Simulation summary

- V₂Li₆O₇ [P1̄, no. 2]: r2SCAN+rVV10 volume per atom 8.8 A^3/atom
- Ta₇HfMg₄N₁₂ [P3̄1m, no. 162]: r2SCAN volumetric mass density 11.44 g cm⁻³, ΔE vs. competing phases -13 meV/atom, E_coh 6.73 eV atom⁻¹, electronic density of states at the Fermi level N(EF) 0.13 per eV per atom